HSE06 ΔSCF on r2SCAN+rVV10 geometries gives an N atom (bonded to 2 C and Hf) of intact adsorbed Hf(NMe2)4 on AlN(10-10) fully covered with Al-NH2 and N-H groups (one NH2 per top Al, one H per top N) (adsorbate coverage of 1.08 per nm²) (remark: its lab check passed, but had no case like this) a BE(N 1s) relative to E_vac of the surface prior to adsorption (single-line experimental calibration) of 401.26 eV and a nitrogen 1s core-electron binding energy shift (ΔCEBE) from the same level in the substrate of 0.32 eV. DD-PBE0 on HSE06 geometries predicts that N on O's site next to Ti on Hf's site in HfO2 in Pca21 (charge 0, spin 1/2, on the O site with 3 Hf at a mean 2.10 Å, about C1 symmetry, nucleus: Hf with 6 O at 2.02 to 2.26 Å and 1 N at 2.26 Å, 2.26 Å from the atom with the most spin) (remark: this charge is never the stable one; the electron may be partly the host's own) has a Voronoi atomic spin population ρ of -0.005 electrons. HSE06 on r2SCAN geometries gives a Ga atom (bonded to 5 O at 1.87 to 2.11 Å) in amorphous In-Ga mixed oxide with a molar In-to-Ga ratio of 1:1 (quenched sample no. 7, free of defects) (remark: such values missed their lab check; a learned potential made the glass) a ⁷¹Ga quadrupole coupling C_Q (eQV_zz/h) of -28.8 MHz. RPBE predicts that a Si dangling bond (backed by three C) near the interface of SiO2 on 4H-SiC(1-100) (0.2 Å into the 4H-SiC from interface 1, total charge 0, reaction: Si• + HF → Si-F + H) (remark: one path at one site in one model; the released atom ends up bonded, not free; the products have a lower arrangement; not checked against measurements) has a reaction energy of 0.15 eV. r2SCAN on r2SCAN+rVV10 geometries predicts that a surface Si atom (bonded to Si and 3 Ti, and to N of the adsorbate; 0.1 Å above the adsorbate-free surface's top heavy atom) beside intact adsorbed SiH2(NHtBu)2 on bare C54-TiSi2(001) (coverage 0.64 per nm²) (remark: the thin slab distorts; the surface is metastable, as it has a lower form; at best metastable, as a reacted form is lower) has a Bader atomic charge q(Si) in the electronic ground state of -0.07 e and a QTAIM charge of Si in the presence of the core hole, including the hole's charge of -0.66 e. r2SCAN+rVV10 predicts that (K,Nb)-substituted perovskite CaTiO3 with 4 K_Ca and 4 Nb_Ti in a 8-f.u. cell (space group P1, single quasi-random configuration, relaxed stress-free cell, referred to pseudocubic axes a ≤ b ≤ c) (remark: not checked against measurements) has a lattice parameter a of 3.895 Å, a b-axis lattice constant of 3.900 Å, a unit-cell edge length c of 3.950 Å and a volume per f.u. of 60.01 Å3. PBEsol on r2SCAN geometries gives an P atom dissolved interstitially in amorphous Ta75Si25 (initial guess: largest voids, structure relaxed, mean across sites) (remark: not checked against measurements; a learned potential made the glass) a solution energy referenced to bulk P of -1.29 eV. RPBE//rev-vdW-DF2 predicts that the dissociation of adsorbed AlH(CH3)2 into adsorbed AlH(CH3) and CH3 on the Al-terminated θ-CuAl2(001) surface bearing 2.2 hfac per nm² (1.83 nm² cell, hfac: hexafluoroacetylacetonate) (remark: counts from the reactant's rearranged layer; the search may have missed a lower arrangement of the layer; the clean surface's cell may differ in width) has a change in apparent activation energy relative to the clean surface, both measured from the gas phase of 0.76 eV. r²SCAN predicts that Ag diffusing by the vacancy mechanism in NbB2 in P6/mmm (occupying the Nb lattice site, associated with a missing Nb atom) has a Bader charge on Ag at the saddle point of 0.10 e, a magnetic moment of Ag at the transition state of 0.03 μ_B, a defect relaxation volume in the saddle-point configuration of 5.4 Å3, a closest Ag-B contact in the saddle-point configuration of 2.23 Å and a closest Ag-Nb contact in the saddle-point configuration of 2.65 Å. LDA on r2SCAN+rVV10 geometries predicts that a free-standing (101) film of 8 cation layers cut from monoclinic (P21/c) Hf0.5Zr0.5O2 (Hf and Zr in alternate planes, with 3 H2O taken up on each face per 41 Å² cell) (remark: not checked against measurements; sensitive to the arrangement of H) has a vacuum-level difference ΔE_vac between the two sides (absolute value) of 0.01 eV. TASK on r2SCAN geometries gives MgZnO2 (Pmc21) with Ce replacing 6.25% of the Zn atoms, i.e. 1.3×10²¹ Ce atoms per cm³ (ordered alloy phase, periodic dopants in the neutral charge state, undoped r2SCAN lattice vectors, spin-orbit effects omitted) (remark: not checked against measurements) a Fermi energy above the conduction band edge for jellium doping of the pure host to the same electron density of 1.032 eV. r2SCAN molecular dynamics predicts that the recoil ejection of F from the surface of initially bare diamond(100), with symmetric dimers (2×1), then modified (added F: 2.0 per nm²) (topmost F, bonded to 1 surface C atom, initial velocity along the outward normal, 1.01 nm² supercell, T = 0 K) (remark: this method missed its lab check on differences between elements' cohesive energies; from the kinematics of one elastic head-on hit from behind, so not a sputtering threshold) has an incident He ion energy E_i at which T_max reaches the recoil threshold of 9.63 eV, an incident Ne ion energy E_i at which T_max reaches the recoil threshold of 5.54 eV, an incident Ar ion energy E_i at which T_max reaches the recoil threshold of 6.34 eV, an incident Kr ion energy E_i at which T_max reaches the recoil threshold of 9.19 eV, an incident Xe ion energy E_i at which T_max reaches the recoil threshold of 12.5 eV and an incident e⁻ energy at the onset of ejection by direct momentum transfer of 45.9 keV.